Simulation summary

Zr2Nb2B3 (space group C2/m) was studied in r²SCAN, where its density of states within about 0.2 eV of the Fermi level equals 0.460 states/eV per atom.